## tetragonal copper mercury gallium sulfide CuHg2GaS4 (No. 82)
HSE06 hybrid DFT results
net spin moment: 0.00 μ_B/atom

## monoclinic lanthanum aluminum titanium oxide La24Al7TiO48 (No. 8)
HSE06 hybrid DFT results
heat of formation: -3.46 eV per atom

## orthorhombic cesium ruthenium oxide Cs2RuO4 (001) (No. 62)
r2SCAN+rVV10 results
γ_surf: 0.30 J/m²

## ThRh2In2 (P4/nmm)
r2SCAN meta-GGA results
theoretical density: 10.34 g cm⁻³
E_hull (compound itself excluded from the hull): 178 meV/atom
cohesive energy per atom: 4.88 eV per atom
density of states at the Fermi level: 0.77 per eV per atom

## SrIrIn2 (Cmcm), (170) surface
r2SCAN meta-GGA results
work function φ: 3.03 eV

## monoclinic rubidium zirconium telluride Rb2ZrTe3 (No. 14)
r2SCAN meta-GGA results
theoretical density: 4.48 g cm⁻³
E_hull (compound itself excluded from the hull): -18 meV/atom
cohesive energy per atom: 3.56 eV per atom

## Ca4Hf3TiO12 (I4mm)
r2SCAN+rVV10 results
net spin moment: 0.00 μ_B/atom

## monoclinic calcium aluminum germanide Ca2Al2Ge3 (No. 12)
r2SCAN meta-GGA results
V/N: 23.6 Å^3/atom

## tetragonal Rh-Pt compound Rh5Pt2 (No. 139)
r2SCAN meta-GGA results
theoretical bandgap: 0.00 eV

## rhombohedral magnesium titanium carbide Mg2Ti5C3 (No. 166)
r2SCAN meta-GGA results
theoretical density: 3.73 g cm⁻³
E_hull (compound itself excluded from the hull): 32 meV/atom
cohesive energy per atom: 5.61 eV per atom
density of states at the Fermi level: 0.48 per eV per atom

## tetragonal La-Pd-In compound LaPdIn5 (No. 123)
r2SCAN meta-GGA results
V/N: 24.7 Å^3/atom

## monoclinic strontium platinum niobium oxide Sr23PtNb4O32 (No. 8)
r2SCAN meta-GGA results
theoretical density: 4.94 g cm⁻³
E_hull (compound itself excluded from the hull): 49 meV/atom
cohesive energy per atom: 5.70 eV per atom

## tetragonal calcium lanthanum tin nitride Ca2LaSnN (101) (No. 123)
r2SCAN+rVV10 results
γ_surf: 1.14 J/m²

## β-Nb2N (20-21) (No. 162)
GGA-PBEsol results
work function φ: 3.52 eV

## hexagonal ordered TbTe0.25S0.75 (No. 194)
r2SCAN meta-GGA results
remark: 4f levels left out
theoretical bandgap: 0.00 eV

## orthorhombic Ge2ON2 (No. 36)
r2SCAN meta-GGA results
electronic contribution to the dielectric constant from r2SCAN: 3.83